{"compound": "Mg4InAsSe4", "space_group": "R3m, rhombohedral", "method": "r²SCAN", "elastic shear modulus [GPa]": 19, "tensile modulus [GPa]": 52}
{"compound": "BaGaSnH", "space_group": "R3m", "method": "r²SCAN", "volume [Å³/atom]": 25.3}
{"compound": "hexagonal tungsten disilicide", "space_group": "P6222, hexagonal", "method": "r2SCAN, Reuss's bound at 300 K", "BR (300 K, r2SCAN) [GPa]": 229.4, "measured": "WSi2 (I4/mmm): bulk modulus 222 GPa"}
{"compound": "Ruddlesden-Popper Sr2MnO4", "method": "r2SCAN+U, with PBEsol+U's ε∞", "low-frequency dielectric constant": 23.0}
{"compound": "LaYIn2Bi4(001) surface", "space_group": "Pm, monoclinic", "method": "r2SCAN+rVV10", "γ_surf [J/m^2]": 0.79}
{"compound": "GeBO3", "space_group": "P21/c, monoclinic", "method": "HSE06, of the electrons alone, at long wavelengths", "double refraction": 0.116, "index of refraction (n)": 1.571}
{"compound": "Zr2Si", "space_group": "I4/mcm", "method": "anisotropic Eliashberg theory in r2SCAN", "anisotropic Eliashberg Tc (r2SCAN, with any spin-orbit correction) [K]": 0.0}
{"compound": "Ca7Pd3O12", "space_group": "C2", "system": "(11-1) surface", "method": "r²SCAN", "γ_surf [J/m^2]": 0.96}
{"compound": "ordered Ba0.5Ca0.5Mg2Bi2", "space_group": "P-3m1, trigonal", "method": "r²SCAN", "ρ_calc [g/cc]": 5.73, "signed distance to the hull of all other phases (positive above) [meV per atom]": 3, "cohesive energy [eV/atom]": 2.76}
{"compound": "Ta3Mo3N4", "space_group": "Amm2, orthorhombic", "method": "PBEsol", "incompressibility [GPa]": 338}
{"compound": "La2MgSi2S2", "space_group": "R-3m", "system": "(10-17) surface", "method": "PBEsol", "work function Φ [eV]": 3.14}
{"compound": "ZnMnS2", "space_group": "P-4m2", "system": "temperature: 300, mass of: Mn, mass: 9.0", "method": "Boltzmann equation in the hybrid HSE06, with Mn's mass set to 9", "phonon ⟨Γ/ω⟩ at 300 K (HSE06, BTE, modified mass for one element) [%]": 0.80, "wave-like tunneling fraction of κL at 300 K from the HSE06 Boltzmann transport equation with one element's atomic mass altered [%]": 0.37, "four-phonon scattering fraction for heat-carrying phonons at 300 K (BTE, HSE06, one element's mass changed) [%]": 13.5, "MFP above which phonons carry half of the heat at 300 K (HSE06 Boltzmann transport, mass of one element altered) [nm]": 118.8}
{"compound": "gallium monoxide", "space_group": "P63/mmc, hexagonal", "method": "r²SCAN", "ε_elec from r2SCAN": 4.83}
{"compound": "ZrNiGe", "space_group": "P-62m, hexagonal", "method": "r²SCAN", "mean free path above which phonons carry half of the heat at 300 K (Boltzmann transport, r²SCAN) [nm]": 15.1, "Γ_4ph/Γ_total of heat-carrying phonons at 300 K (r2SCAN, BTE) [%]": 7.0, "r2SCAN gain in phonon thermal conductivity at 300 K with all elements monoisotopic [%]": 4.2}
{"compound": "Mg4MnO5", "space_group": "I4/m, tetragonal", "system": "temperature: 300", "method": "Boltzmann equation in r2SCAN+U", "average frequency-normalised phonon broadening at 300 K from r2SCAN+U Boltzmann transport calculations [%]": 1.18, "proportion of κ_lat due to intermode phonon tunnelling at 300 K (Boltzmann transport, r²SCAN+U) [%]": 3.21}
{"compound": "AlB2-type titanium diboride", "space_group": "P6/mmm, hexagonal", "method": "r²SCAN", "ρ(300 K) for 8 nm × 8 nm wire (r2SCAN, SOC-corrected where applicable) [μΩ cm]": 30.1, "Drude relaxation time at 300 K (r2SCAN, with any spin-orbit correction) [fs]": 51.6, "r2SCAN Ziman electron-phonon resistivity at 77 K, SOC-corrected where applicable [μΩ cm]": 0.18, "ωp (r2SCAN + SOC correction, if any) [eV]": 3.76, "phonon-limited TCR at 300 K (r2SCAN, including any SOC correction) [% per K]": 0.551, "ρ_max/ρ_min over crystal directions": 1.28}